r2SCAN ΔSCF on r2SCAN+rVV10 geometries predicts that a surface Al atom (bonded to 2 F and 3 O; 1.6 Å below the adsorbate-free surface's top heavy atom; one of 2 alike) beside reacted BCl3 (split into BCl2 (on O) and Cl (on Al)) on amorphous Al2O3 surface at a coverage of 7.2 F atoms per nm² (adsorbed at a surface density of 0.90 × 10¹⁴ per cm²) (remark: its lab check passed, but had no case like this; one small patch, and a learned potential made the glass; the surface is metastable, as it has a lower form; its calibration, in a metal, may not carry over; other products may be lower) has an Al 2p3/2 binding energy (referenced to the vacuum level of the adsorbate-free surface, calibrated to one measured line) of 81.98 eV.